First-principles data

* CuFeO₅Y₂ in #31: r²SCAN+U magnetization M 0.00 μ_B/atom